First-principles data

When gas-phase negative ion formation via e⁻ + ZrHF → ZrF⁻ + H is calculated with ωB97M-V//ωB97X-D3(BJ) (remark: not checked against measurements), the thermochemical threshold at 0 K is 2.16 eV.

When the reaction CH3CH2CH2* → CH3CH2CH* + H* on Al-terminated RuAl(100) is calculated with harmonic transition-state theory on rev-vdW-DF2 (remark: this method missed its lab check on barriers), the base-10 logarithm of the forward reaction rate constant in s⁻¹ at 200 °C is -5.0, the base-10 logarithm of the forward reaction rate constant in s⁻¹ at 300 °C is -1.9, the base-10 logarithm of the forward reaction rate constant in s⁻¹ at 400 °C is 0.3 and the log10 of the reverse rate coefficient in s⁻¹ per surface site at 300 °C, for unit coverages of the reacting species is 4.4.

When an O atom (neighbours Ga at 1.85 Å (which has 4 O), Zn at 2.10 Å (4 O), Zn at 2.14 Å (5 O), In at 2.22 Å (4 O); 2.32 Å from the defect) at an O vacancy (charge 0; the missing O was bonded to 2 In, 1 Ga and 1 Zn; nearest metals In at 2.0 Å, In at 2.1 Å, Ga at 2.4 Å, Zn at 2.4 Å and In at 3.2 Å) in a-InGaZnO4 is calculated with LAK ΔSCF on r2SCAN geometries (remark: not checked against measurements; a learned potential made the glass), the core-electron binding energy shift ΔCEBE of O 1s from the O mean in the defect-free film is 0.02 eV.

When the gas-phase reaction SiH2(NEt2)2 → SiH2(NHEt)(NEt2) + C2H4 is calculated with ωB97M(2)//PBE0-D3(BJ) (remark: not checked against measurements), the enthalpy change of the reaction at 298 K is 75.9 kJ/mol.

We ran r2SCAN+rVV10 on Si2Cl6 on clean Rh(111) (molecularly adsorbed at 1.01 per nm²) (remark: at best metastable, as a reacted form is lower in r2SCAN+rVV10) and found that its net charge of the adsorbed species by Bader partitioning is -0.10 e and its change in work function on adsorption (ΔΦ) is -0.69 eV.

We ran rev-vdW-DF2 on a single Ta adatom on clean InP(110) (surface reaction allowed) (remark: the same calculation in r2SCAN+rVV10 missed its lab check; it reacts with the surface, and a lower structure may well be missing) and found that its energy gain on adsorption of an isolated atom, E(slab) + E(free atom) − E(adatom/slab) is 6.00 eV.

When interstitial H near the interface of amorphous Al2O3 on amorphous SiO2 (0.3 Å into the amorphous SiO2 from interface 2, bonded to 1 O at charge +1, bonded to 1 Al at charge -1) is calculated with HISS (remark: one site in one model; the same calculation in HSE06 missed its lab check), the trap energy E_T − E_V for the +1/-1 transition, with respect to the a-Al2O3 valence band is 4.67 eV.

We ran PBEsol on r2SCAN geometries on slip by [001] on (010) in ZrSi2 in Cmcm (cut between planes with d = 1.54 Å, axes chosen so that b > a > c) (remark: not checked against measurements) and found that its unstable stacking fault energy γ_usf with relaxation only normal to the slip plane is 2388 mJ/m².